First-principles data

- Sr2HfZrS2O4 [I4/m]: DFT-LDA (remark: doubtful: the cell and its end members may not have kept one structure) mixing energy relative to Sr2HfZrO6 and Sr2HfZrS6 in the I4/m structure 113.4 meV atom⁻¹